DFT results

With optB86b-vdW on r2SCAN geometries, we obtain for vacancy-mediated migration of Cr in AlIr (Pm-3m, #221) (on Al's site, paired with a vacancy of Al) (remark: not checked against measurements; activation energies built on it missed their lab check) a migration barrier in all three dimensions of 3.25 eV and a highest transition-state energy among the impurity hops, referenced to the ground-state impurity–vacancy complex of 3.25 eV.
Calculations on Mo5Si3 (I4/mcm) (W5Si3-type structure, in tension along [100], other stresses relaxed) with r2SCAN yield a lowest zone-center optical phonon frequency under 15% tensile strain (negative = imaginary) of 1.70 THz.
With LC-ωPBE-D3(BJ)/SMD//B3LYP-D4, we obtain for the aqueous cleavage of the Si-P bond of SiH2(OH)-PH2 (a cluster model of phosphorus-doped silicon) by F⁻ with NH4⁺ (3 further explicit waters, etchant at 1 mol/L, its parts already together, an alternative to the lowest path found, associative path) (remark: this method missed its lab check) a free energy of activation ΔG_act (25 °C, max. rise from reactants or any prior minimum) of 63.4 kJ/mol.
Calculations on the N-N pair (N_O–N_O) in hafnon (hafnium orthosilicate) (charge -1, spin 1/2, about C1 symmetry, nucleus: O with 1 Si at 1.63 Å and 2 Hf at 2.12 to 2.25 Å, 2.81 Å from the atom with the most spin) with r2SCAN on HSE06 geometries (remark: this charge is never the stable one; in a test radical the isotropic part was over 25% off the all-electron value) yield an a_iso(¹⁷O) of -4.16 MHz and an anisotropic part b of the ¹⁷O hyperfine interaction (A∥ = a_iso + 2b) of -3.15 MHz.
Calculations on substitutional Mn in niobium metal (Nb) (Im-3m, #229) with PBEsol on r2SCAN geometries yield a local magnetic moment on Mn of 1.79 μ_B.
Calculations on inward N diffusion at W(110) (the most weakly bound atom of an adsorbed layer of 10.5 N atoms/nm² (6 per cell), with the others left on the surface, from its most stable site on the surface to that up to 2.15 Å deep) with r2SCAN+rVV10 + harmonic transition-state theory on rescaled rev-vdW-DF2 geometries and vibrations (remark: not checked against measurements; the saddle leads to a state with another adatom moved) yield a base-10 logarithm of the rate constant in s⁻¹ at 200 °C of -7.8, a base-10 logarithm of the rate constant in s⁻¹ at 300 °C of -4.2 and a base-10 logarithm of the rate constant in s⁻¹ at 400 °C of -1.7.
With r2SCAN, we obtain for CuPd (Pm-3m, #221) (in tension along [100], other stresses relaxed) (remark: past the first instability in r2SCAN) a [010] lateral strain at a longitudinal tensile strain of 3.1% of -1.4 %, a [010] lateral strain at a longitudinal tensile strain of 3.8% of -1.7 %, a [010] lateral strain at a longitudinal tensile strain of 4.4% of -1.9 %, a [010] lateral strain at a longitudinal tensile strain of 5% of -2.2 %, a [010] lateral strain at a longitudinal tensile strain of 5.6% of -2.5 % and a [010] lateral strain at a longitudinal tensile strain of 6.2% of -2.8 %.
Calculations on the aqueous species Hf(C2H2O3)(H2O)6²⁺ (dodecahedral, singlet, ligand bound by 1 alcohol O and 1 carboxyl O; ligand, in any protonation state: glycolate) with ωB97M-V/SMD//B3LYP-D4 with 12 explicit outer waters yield a total intrinsic atomic orbital (IAO) charge on the outer waters of 0.55 e.
Calculations on S on O's site near the interface of amorphous HfO2 on monolayer MoS2 (1.4 Å into the amorphous HfO2 from interface 2, at a site bonded to 3 Hf) with HSE06+D3(BJ) (remark: one site in one model; this method missed its lab check) yield an isotropic HFCC (33S) of the atom with the largest spin population, charge state +1 of 41.6 MHz.
With HSE06 on r2SCAN+rVV10 geometries, we obtain for Y-P co-doped m-Hf0.5Zr0.5O2 (P21/c), 6.25 cat% Y and 6.25 cat% P (stress-free, one quasi-random Hf14Zr14Y2P2O64 cell) (remark: not checked against measurements) a relative energy with respect to the ferroelectric Pca2_1 phase of -68.4 meV per formula unit.
Calculations on an O atom (in O3Ru; bonded to Ru, and to In of the surface) of reacted RuO4 (split into O3Ru (on In and P) and O (on In and P)) on bare InP(110) surface (coverage 0.68 per nm²) with HSE06 ΔSCF on r2SCAN+rVV10 geometries (remark: its lab check passed, but had no case like this; other products may be lower; less sure, as electrons probably drifted into a level that the hole pulls down) yield an O 1s BE (vs. E_vac of the adsorbate-free surface, one-point calibration to experiment) of 534.84 eV.
With PBEsol ΔSCF on r2SCAN geometries, we obtain for the vacancy-vacancy pair (V_S–V_S) in zinc-blende ZnS (F-43m, #216) (charge +2, atom: S with 4 Zn at 2.26 to 2.42 Å, 3.8 Å from the defect) (remark: such values missed their lab check, which had only other elements) a S 2p XPS chemical shift relative to the defect-free host of 0.99 eV.
Calculations on a Ga atom (bonded to 4 O; 3.22 Å from the defect) at an O vacancy holding one H (charge +1; as H on metal; the missing O was bonded to 1 In and 2 Ga; nearest metals Ga at 1.6 Å, In at 2.3 Å, Ga at 2.7 Å, Ga at 2.9 Å and Ga at 3.2 Å) in amorphous In-Ga-O with In:Ga = 1:5 with HSE06 on r2SCAN geometries (remark: such values missed their lab check; a learned potential made the glass; includes a lasting rearrangement of the glass; the sign means little, as η is near 1) yield a ⁷¹Ga quadrupole coupling constant (C_Q) of -18.3 MHz.
Calculations on La on Al's site in InAlP2 (P-4m2) (with the pure elements as reservoirs) with r2SCAN with HSE06 band edges (remark: not converged with the cell's size; not checked against measurements) yield a midgap formation energy of -0.04 eV and an energetically most favorable charge state, Fermi level halfway between VBM and CBM of 0.00 e.
Calculations on the aqueous oxidation of the Ge-Ge bond of GeH2(GeH3)-GeH3 (a cluster model of germanium) by HOCl (3 further explicit waters, etchant at 1 mol/L, one-step oxidation) with LC-ωPBE-D3(BJ)/SMD//B3LYP-D4 (remark: this method missed its lab check; the change with temperature is unreliable; B3LYP-D4 and ωB97M-V disagree, so the saddle may be misplaced; only the oxidant's O transfer was searched, and its Cl transfer may be much faster; ωB97M-V's barriers for Ge and SiGe are far above those from measured etch rates) yield a log₁₀(k_TST/s⁻¹) per bond (80 °C, [etchant] = 1 M) of -13.7.
Calculations on Ge replacing Al in rhombohedral LAO with r2SCAN with HSE06 band edges (remark: a further charge may be stable; this method missed its lab check) yield a highest stable defect charge state of 1 e and a lowest value of q among the stable charge states of 0.00 e.